Calculated properties

We ran r2SCAN+rVV10 on a C atom (bonded to 3 H and Cd; one of 2 alike) of gaseous dimethylcadmium (CdMe2) (isolated molecule) and found that its bond length C-H is 1.09 Å and its bond length C-Cd is 2.11 Å.
We ran LDA on monoclinic P21/c ZrO2 with 6.25% cation-site Ni doping and 3.12% of O sites vacant for charge compensation (σ = 0, single SQS configuration, Zr30Ni2O62) (remark: not checked against measurements; the gap is narrow, which makes responses unsure) and found that its mean optical permittivity is 5.49.
We ran PBE0-D3(BJ) on the gas-phase reaction TaF4(NHMe) → TaHF4 + HN=CH2 and found that its magnitude of the transition state's imaginary frequency is 308 cm-1, its C-H distance in the transition state (breaking bond) is 1.984 Å, its Ta-N distance in the transition state (breaking bond) is 2.262 Å and its Ta-H distance in the transition state (forming bond) is 1.844 Å.
We ran transition-state theory on optB88-vdW//r2SCAN+rVV10 on the reaction HfCl4 → HfCl3* + Cl* at a full inhibitor layer of bis(dimethylamino)dimethylsilane (bound by SiMe2(NMe2)2 + H* → SiC4H12N* + C2H7N; 1.4 per nm²) on Cu2O(100) with 5.6 bridging OH/nm² (model of native copper oxide) (cell footprint 1.43 nm², gas pressure set to 10 Pa) (remark: not checked against measurements; in the adsorbed product the ligand only bridges to the surface; no saddle was found; the product can fall back, so it assumes a further step that takes 1 s; the products lie above the transition state; with estimated vibrations) and found that its log10 of the net rate per site in s⁻¹, ignoring competing reactions (150 °C) is -2.3, its log10 of the net rate per site in s⁻¹, ignoring competing reactions (250 °C) is -1.7 and its log10 of the net rate per site in s⁻¹, ignoring competing reactions (350 °C) is -2.9.
We ran optB88-vdW//rev-vdW-DF2 on RhF5 on Si-terminated RhSi(011) (MnP prototype, axes b < a < c) (remark: the same calculation in rev-vdW-DF2 missed its lab check on binding energies) and found that its harmonic free energy of adsorption at 10 Pa (200 °C) is -5.55 eV, its harmonic free energy of adsorption at 10 Pa (300 °C) is -5.27 eV and its harmonic free energy of adsorption at 10 Pa (400 °C) is -4.99 eV.
We ran RPBE//rev-vdW-DF2 on the reaction CH3NH2* → CH3NH* + H* on Ru(0001) (remark: not checked against measurements) and found that its reaction energy (each species adsorbed separately) is 0.02 eV.
We ran r2SCAN on germanium (space group Fd-3m) substitutionally doped with tellurium to 6.8×10²⁰ atoms/cm³ (1.56 atomic percent) (non-SOC calculation, ordered array of neutral impurities, host at its undoped r2SCAN lattice constants, conduction band edge defined at L) (remark: the same calculation in HSE06 missed its lab check; the sampled k-points may miss some valleys) and found that its rise of the absorption edge (undoped host with as many electrons in jellium) is 0.624 eV, its optical effective mass (undoped host with as many electrons in jellium) is 0.201 m_e and its unscreened plasma energy (undoped host with as many electrons in jellium) is 3.06 eV.
When the reaction PH3(g) → PH2* + H* (dissociative adsorption; PH2 goes to the Si atom and H to the Sb atom) at the two atoms of one dimer (bare Si and bare Sb) on clean Si(001)-(2×1) (2.36 nm² surface cell) is calculated with r2SCAN+rVV10 (remark: not checked against measurements; the adsorbed state is at another site), the adsorption energy before reaction (negative if bound) is -1.23 eV.
When an As atom (bonded to 3 H, and to Al of the surface) of intact adsorbed AsH3 on bare α-Al2O3(0001) (coverage 0.73 per nm²) is calculated with HSE06 ΔSCF on r2SCAN+rVV10 geometries (remark: its lab check passed, but had no case like this; its calibration, in a metal, may not carry over), the core-level As 3d5/2 binding energy (from the vacuum level of the adsorbate-free surface, calibrated to one measured line) is 49.54 eV.
We ran r2SCAN+rVV10 on the reaction O-H* + HfCpCl3 → O-Hf(C5H5)Cl2* + HCl (HfCpCl3 = trichloro(cyclopentadienyl)hafnium) at a full inhibitor layer of bis(dimethylamino)dimethylsilane (bound by SiMe2(NMe2)2 + H* → SiC4H12N* + C2H7N; 1.7 per nm²), less one molecule per cell, on a-HfO2 with a surface OH coverage of 6.7 per nm² (1.19 nm² supercell) (remark: not checked against measurements; from a constrained structure, not a true saddle; one patch of a glass that a learned potential made) and found that its transition-state energy (relative to the separated reactants) is -0.83 eV, its activation barrier (from the adsorbed state) is 0.48 eV and its shift of the transition-state energy by the inhibitor (inhibited less uninhibited surface, each at its best site) is 0.38 eV.
When the gas-phase dissociative electron attachment e⁻ + MoO2(OMe)2 → MoO2(OMe) + OCH3⁻ is calculated with PBE0-D3(BJ)//ωB97X-D3(BJ) (remark: not checked against measurements), the thermochemical threshold energy at 0 K is 2.64 eV.
When the second intermediate in the aqueous cleavage of the Al-O bond of Al(OH)2(H2O)-OSi(OH)3 (a cluster model of a silicate of Al) by NH3 (3 further explicit waters, etchant at 1 mol/L, a path on which the metal first binds the new group; at this point: with the bond whole and a new group other than water on the metal) is calculated with ωB97M-V/SMD//B3LYP-D4, the Al-O Wiberg bond order (bond to the leaving group) is 0.30, the intrinsic atomic orbital charge on the central Al is 1.48 e, the intrinsic atomic orbital charge on the leaving O is -0.86 e and the Al-N Wiberg bond order (new bond) is 0.36.
When the initial uptake of HfCl4 after the inhibitor (dimethylamino)trimethylsilane (100 Pa; a full layer wherever it stays) on bare Cu(100) versus amorphous SiO2 with 4.1 OH per nm² (precursor at 10 Pa) is calculated with transition-state theory on optB88-vdW//r2SCAN+rVV10 (no better than guessing on published processes) (remark: r2SCAN+rVV10 missed its lab check on sticking probabilities; first steps on ideal surfaces, not a film's selectivity; one patch of a glass that a learned potential made; the limits are for a further step that takes 1 s or no time; the slab has a lower form; this approach missed its lab check on selectivity; uptake on Cu(100) is rough; uptake on SiO2 may be too high), the lower limit of log10 of the uptake rate on Cu(100) over that on SiO2 (150 °C) is 6.8, the lower limit of log10 of the uptake rate on Cu(100) over that on SiO2 (250 °C) is 3.4, the upper limit of log10 of the uptake rate on Cu(100) over that on SiO2 (150 °C) is 12.7 and the upper limit of log10 of the uptake rate on Cu(100) over that on SiO2 (250 °C) is 11.2.
When Co_{In} in InAl7N8 (Cm, no. 8) (ordered structure, atoms exchanged with the bulk elements) is calculated with r2SCAN with HSE06 band edges (remark: not checked against measurements), the formation energy with Fermi level in mid gap is 0.87 eV and the most stable charge with Fermi level in mid gap is 0.00 e.
We ran G₀W₀@r2SCAN + r2SCAN relaxation energies on As on Zn's site in zinc-blende ZnSe (F-43m) (remark: a charge may not be stable; the host's gap may be too narrow; not converged with the cell's size; not checked against measurements) and found that its transition level above valence band (+2/+1) is 0.25 eV.
When a two-atom system of uncharged Sb and Hf in free space (lowest-energy state found, with respect to the isolated atoms) is calculated with scalar-relativistic LDA (remark: not checked against measurements; lacks spin-orbit coupling, which matters here), the interaction energy (1.1 Å apart) is 179.7 eV, the interaction energy (1.2 Å apart) is 117.6 eV, the interaction energy (1.3 Å apart) is 77.17 eV, the interaction energy (1.4 Å apart) is 50.64 eV, the interaction energy (1.5 Å apart) is 32.87 eV and the interaction energy (1.6 Å apart) is 21.06 eV.
When the aqueous oxidation of the Ge-Ge bond of Ge(GeH3)(SiH3)(OH)-GeH3 (a cluster model of SiGe) by peracetic acid (one-step oxidation pathway at c_etchant = 1 M, model with 3 additional explicit H₂O) is calculated with LC-ωPBE-D3(BJ)/SMD//B3LYP-D4 (remark: this method missed its lab check; B3LYP-D4 and ωB97M-V disagree, so the saddle may be misplaced; ωB97M-V's barriers for Ge and SiGe are far above those from measured etch rates), the Gibbs energy barrier at 25 °C (largest rise from the reactants or any minimum reached first) is 157.1 kJ/mol and the log10 of the Eyring rate per bond in s⁻¹ (25 °C, 1 mol/L of etchant) is -14.7.
When the gas-phase dissociative ionization e⁻ + AlCpH → AlH⁺ + Cp + 2 e⁻ is calculated with CCSD(T)//ωB97X-D3(BJ) (remark: not checked against measurements), the thermochemical threshold energy at 0 K is 10.37 eV.
We ran scalar-relativistic r2SCAN on a two-atom system of uncharged Zn and W in free space (lowest-energy state found, with respect to the isolated atoms) (remark: not checked against measurements; lacks spin-orbit coupling, which matters here) and found that its interaction energy (1 Å apart) is 160.9 eV, its interaction energy (1.1 Å apart) is 101.2 eV, its interaction energy (1.2 Å apart) is 64.45 eV, its interaction energy (1.3 Å apart) is 41.73 eV, its interaction energy (1.4 Å apart) is 27.33 eV and its interaction energy (1.5 Å apart) is 18.07 eV.
We ran RPBE ΔSCF on r2SCAN+rVV10 geometries on an O atom (bonded to 3 Rh of the surface; one of 2 alike) of the adsorbed product of the step O2 → O* + O* (O2 dissociates at its O-O bond) on clean Rh(111) surface (1.01 nm⁻² coverage) (remark: not checked against measurements; the product may have lower forms) and found that its core-level O 1s binding-energy shift (relative to O bonded to 2 H in gaseous H2O, after adding the adsorbate-free surface's work function) is -5.01 eV.
We ran RPBE on Si on the Ru sublattice at the Σ7 (321)[-111] symmetric tilt GB of CsCl-ordered RuAl (areal solute density 1/1.00 nm⁻²) (remark: not checked against measurements) and found that its Rice-Wang change in the work of separation per solute atom (negative if embrittling) (solute at its most stable site on either fracture surface) is -1.52 eV.
When the reaction Hf(NMe2)4 → C8H23HfN4* + H* (by C-H scission; Hf(NMe2)4 = tetrakis(dimethylamido)hafnium) at a full inhibitor layer of ethanethiol (bound by EtSH → C2H5S* + ½ H2; 6.1 per nm²) on clean W(110) surface (1.48 nm² supercell) is calculated with optB88-vdW//r2SCAN+rVV10 (remark: not checked against measurements; the inhibitors move aside, over an unknown barrier), the transition-state energy (relative to the separated reactants) is 1.85 eV, the activation barrier (from the adsorbed state) is 2.56 eV and the shift of the transition-state energy by the inhibitor (inhibited less uninhibited surface, each at its best site) is 4.78 eV.
When the band of the antisymmetric Si-O stretch of O bonded to two Si (one mode per cell) at the reacting site after the step O-SiHCl2* + H2O → O-SiHCl(OH)* + HCl (earlier: SiHCl3 binds at O-H and loses Cl as HCl) on amorphous SiO2 with 4.1 OH per nm² (1.5 nm² cell) is calculated with PBEsol (remark: not checked against measurements; one small patch, and a learned potential made the glass; the product may have lower forms), the infrared intensity (per cell, field normal to the surface) is 280 km/mol.
When migration of the Ru_{Ni}–Vac_{Ni} pair in Ni (Fm-3m, no. 225) (path: the lowest for long-range travel) is calculated with PBEsol (remark: a rival form or path lies close; the same calculation in RPBE missed its lab check), the migration volume (positive if pressure raises the barrier) is 0.7 Å³, the slope of the migration barrier with tensile biaxial strain in the (111) plane (minimum over orientations) is -44 meV/%, the slope of the migration barrier with tensile biaxial strain in the (111) plane (maximum over orientations) is 16 meV/%, the slope of the migration barrier with tensile strain under uniaxial stress along [100] (minimum over orientations) is -87 meV/% and the slope of the migration barrier with tensile strain under uniaxial stress along [100] (maximum over orientations) is 40 meV/%.
When the gas-phase reaction ZnMe(OAc) → ZnMe + OAc is calculated with a collision-limit estimate on ωB97M-V//PBE0-D3(BJ) (remark: not checked against measurements), the log10 of an upper bound on the high-pressure rate constant in s⁻¹ (200 °C) is -31.4, the log10 of an upper bound on the high-pressure rate constant in s⁻¹ (300 °C) is -22.8 and the log10 of an upper bound on the high-pressure rate constant in s⁻¹ (400 °C) is -16.7.
When the reaction O-H* + Si(nPr)(OMe)3 → O-Si(nPr)(OMe)2* + MeOH (Si(nPr)(OMe)3 = trimethoxy(propyl)silane) on amorphous MoO3 with 4.1 OH per nm² (a model of molybdenum's native oxide) (1.46 nm² cell) is calculated with optB88-vdW//r2SCAN+rVV10 (remark: not checked against measurements; one patch of a glass that a learned potential made), the reaction energy (from the separated reactants to the adsorbed products) is -0.93 eV, the reaction energy (from the separated reactants to the separated products) is -0.56 eV and the desorption energy of the gaseous product is 0.37 eV.
When the gas-phase dissociation ZrCpF → ZrCp + F is calculated with CCSD(T)//ωB97X-D3(BJ) (remark: not checked against measurements; a ground state's spin is unsure), the bond dissociation energy at 0 K is 7.00 eV.
We ran rev-vdW-DF2 on the Al_Ti antisite 4.0 Å below the Al-terminated Al3Ti(110) surface and found that its height of Al above the clean surface's top atoms is -3.82 Å, its displacement of Al from the lattice site is 0.20 Å, its distance from Al to the nearest Al is 2.76 Å, its Bader charge of Al is -0.03 e and its largest displacement of a host atom is 0.24 Å.
We ran DD-RSH-CAM on I_{Se} in 2H-WSe2 (remark: this method missed its lab check) and found that its transition level above valence band (+1/0) is 1.22 eV and its transition level below conduction band (+1/0) is 0.29 eV.
We ran ωB97X-D3(BJ) on gaseous AlMe2Br⁻ (doublet, anion of: bromodimethylaluminium) and found that its Hirshfeld charge on the Al atom is 0.08 e, its Hirshfeld charge on each methyl ligand is -0.34 e, its Hirshfeld charge on the Br atom is -0.40 e, its Hirshfeld spin population on the Al atom is 0.75, its Hirshfeld spin population on each methyl ligand is 0.09 and its Hirshfeld spin population on the Br atom is 0.07.
When a two-atom system of uncharged Rh and Re in free space (b = 0 trajectory on the lowest electronic state found, as a function of relative translational energy) is calculated with scalar-relativistic MP2 (remark: not checked against measurements; lacks spin-orbit coupling, which matters here), the distance of closest approach (at 30 eV) is 1.386 Å and the distance of closest approach (at 100 eV) is 1.168 Å.
We ran harmonic transition-state theory on r2SCAN+rVV10//rev-vdW-DF2 on *N(CH3)3 → *CH3N(CH2)CH3 + *H over Cu(111) (remark: the same calculation in rev-vdW-DF2 missed its lab check on barriers) and found that its log10 of the forward rate constant in s⁻¹ (200 °C) is 2.1, its log10 of the forward rate constant in s⁻¹ (300 °C) is 4.1, its log10 of the forward rate constant in s⁻¹ (400 °C) is 5.5, its log10 of the backward rate constant in s⁻¹ (300 °C, per site at unit coverages) is 8.8 and its log10 of the reaction probability per collision from the gas (300 °C) is -3.8.